Simulation summary

According to ωB97M-V//ωB97X-D3(BJ), gaseous InMe2(OSiH3) (name: dimethyl(siloxo)indium) has an In 5p character of the excess-electron orbital in the relaxed anion of 44 %, an In 5s character of the excess-electron orbital in the relaxed anion of 24 %, a C 2p character of the excess-electron orbital in the relaxed anion of 12 %, a H 1s character of the excess-electron orbital in the relaxed anion of 4 %, a weight of the relaxed anion's excess-electron orbital outside the span of the occupied free-atom shells of 8 % and a √⟨r²⟩ of the excess-electron orbital at the anion's equilibrium structure of 2.2 Å.
At the ωB97M-V//ωB97X-D3(BJ) level, gaseous InMe2(NH2) (name: amidodimethylindium) shows an In 5p character of the excess-electron orbital in the relaxed anion of 42 %, an In 5s character of the excess-electron orbital in the relaxed anion of 21 %, a N 2p character of the excess-electron orbital in the relaxed anion of 9 %, a C 2p character of the excess-electron orbital in the relaxed anion of 8 %, a H 1s character of the excess-electron orbital in the relaxed anion of 5 % and a weight of the relaxed anion's excess-electron orbital outside the span of the occupied free-atom shells of 13 %.
According to ωB97M-V//ωB97X-D3(BJ), gaseous InH2(NEt2) (name: (diethylamido)dihydridoindium) has an In 5p character of the excess-electron orbital in the relaxed anion of 59 %, an In 5s character of the excess-electron orbital in the relaxed anion of 16 %, a H 1s character of the excess-electron orbital in the relaxed anion of 10 %, a N 2p character of the excess-electron orbital in the relaxed anion of 9 %, a weight of the relaxed anion's excess-electron orbital outside the span of the occupied free-atom shells of 5 % and a √⟨r²⟩ of the excess-electron orbital at the anion's equilibrium structure of 2.3 Å.
At the ωB97M-V//ωB97X-D3(BJ) level, gaseous InEt(hmds) (name: (bis(trimethylsilyl)amido)(ethyl)indium) shows an In 5p character of the excess-electron orbital in the relaxed anion of 31 %, an In 5s character of the excess-electron orbital in the relaxed anion of 26 %, a C 2p character of the excess-electron orbital in the relaxed anion of 26 %, a N 2p character of the excess-electron orbital in the relaxed anion of 5 %, a H 1s character of the excess-electron orbital in the relaxed anion of 4 % and a √⟨r²⟩ of the excess-electron orbital at the anion's equilibrium structure of 2.3 Å.
At the ωB97M-V//ωB97X-D3(BJ) level, gaseous In(OAc) (name: (acetato)indium) shows an In 5p character of the excess-electron orbital in the relaxed anion of 98 % and a √⟨r²⟩ of the excess-electron orbital at the anion's equilibrium structure of 2.8 Å.
According to ωB97M-V//ωB97X-D3(BJ), gaseous InMe2(SH) (name: dimethyl(sulfanyl)indium) has an In 5p character of the excess-electron orbital in the relaxed anion of 41 %, an In 5s character of the excess-electron orbital in the relaxed anion of 23 %, a C 2p character of the excess-electron orbital in the relaxed anion of 10 %, a S 3p character of the excess-electron orbital in the relaxed anion of 8 %, a H 1s character of the excess-electron orbital in the relaxed anion of 4 % and a weight of the relaxed anion's excess-electron orbital outside the span of the occupied free-atom shells of 10 %.
At the ωB97M-V//ωB97X-D3(BJ) level, gaseous InMe2(GeH3) (name: (germyl)dimethylindium) shows an In 5p character of the excess-electron orbital in the relaxed anion of 52 %, an In 5s character of the excess-electron orbital in the relaxed anion of 18 %, a H 1s character of the excess-electron orbital in the relaxed anion of 8 %, a C 2p character of the excess-electron orbital in the relaxed anion of 6 %, a weight of the relaxed anion's excess-electron orbital outside the span of the occupied free-atom shells of 9 % and a √⟨r²⟩ of the excess-electron orbital at the anion's equilibrium structure of 2.3 Å.
At the ωB97M-V//ωB97X-D3(BJ) level, gaseous In(SiH3)3 (name: tris(silyl)indium) shows an In 5p character of the excess-electron orbital in the relaxed anion of 61 %, an In 5s character of the excess-electron orbital in the relaxed anion of 11 %, a H 1s character of the excess-electron orbital in the relaxed anion of 10 %, a Si 3p character of the excess-electron orbital in the relaxed anion of 7 %, a weight of the relaxed anion's excess-electron orbital outside the span of the occupied free-atom shells of 9 % and a √⟨r²⟩ of the excess-electron orbital at the anion's equilibrium structure of 2.3 Å.